rhombohedral Zr₄C₃ in R3̄m, #166 was studied in DFT (r2SCAN), where its volume equals 15.1 Å³/atom.
CuTi2MoO6 in P-1 was studied in r2SCAN+U, where its volume equals 12.0 Å³/atom.
Within DFT (r2SCAN), YTiNb in I4/mmm is found to have a volume of 23.9 Å³/atom.
Within DFT (r2SCAN), monoclinic YCo₃Ag₃ in P2₁/m, #11 is found to have a volume of 16.2 Å³/atom.